Within r2SCAN, HfAlCuSe₄ (#82) is found to have a formation energy of -0.92 eV/atom.

A (0001) slab of SnPt₅ (#189) was studied in r2SCAN, where its surface energy equals 1.31 J/m2.

The (110) surface of In3SnCl5 (Pc) was studied in r²SCAN+rVV10, where its surface energy equals 0.18 J/m2.

Within r2SCAN, PdSO4 (C2/c) is found to have a formation energy of -1.06 eV/atom.

Mg3Te2I2 (P-4m2) was studied in r²SCAN+rVV10, where its formation energy equals -1.08 eV/atom.

Within r²SCAN+rVV10, a (010) slab of Nb₈Ba₃O₁₃ (#65) is found to have a surface energy of 1.39 J/m2.

The (10-12) surface of SrPdAs (P63/mmc) was studied in r2SCAN, where its work function equals 3.87 eV.

Within HSE06, GaPbF₇ (#74) is found to have a computed least direct gap of 5.21 eV.

Within embedded-cluster CASCI(3,5) on r²SCAN orbitals, the Cr³⁺ center in Rb₂NaGaF₆ under 4 GPa of external pressure is found to have a ²E level of 1.966 eV, a ⁴T2 absorption of 1.800 eV, a Stokes shift of ⁴T2 of 0.326 eV and an emission energy of 1.474 eV.

Within r²SCAN+U, MoCrO₆ (#44) is found to have a volume of 15.5 Å³/atom.

Within a learned potential, on a structure that the potential relaxed and DFT didn't, PtLa₂CaGe₂ (#36) is found to have a volume by a learned potential, on a structure that it relaxed and DFT didn't of 25.45 Å³ per atom, a formation energy by a learned potential, on a structure that it relaxed and DFT didn't of -0.876 eV per atom and an energy above rivals by a learned potential, on a structure that it relaxed and DFT didn't of 73 meV per atom.

Within r²SCAN+rVV10, MgCs₂Br₄ (#139) is found to have a volume of 35.9 Å³/atom.

A (0001) slab of SnTa₃KSb₄ (#191) was studied in r²SCAN+rVV10, where its surface energy equals 0.19 J/m2.

ZnMo₄B₄ (#115) was studied in r²SCAN+rVV10, where its net magnetic moment equals 0.00 μB/atom.

In₂AsP with a thickness of 0.85 µm and a doping concentration of 1 × 10¹⁵ cm⁻³ was studied in PBE phonon scattering with HSE06-matched bands in an energy-diffusion equation, where its electrons' drift velocity at breakdown equals 0.455 10⁷ cm/s.

the ZrCo (B₂) structure at a richness in cobalt of 1 was studied in PBE (five facets), where its mean surface energy equals 1.60 J/m², its share of the leading facets equals 72.2 % and its mean surface stress equals 3.20 N/m.